Calculations on the reactant complex of the gas-phase oxidative addition Ir(C2H4)(acac) + SiH2Cl2 → IrH(SiHCl2)(C2H4)(acac) (singlet; acac: acetylacetonate) with PBE0-D3(BJ)//ωB97X-D3(BJ) (remark: not checked against measurements) yield an enthalpy relative to the separated reactants at 298 K of -196.0 kJ mol⁻¹.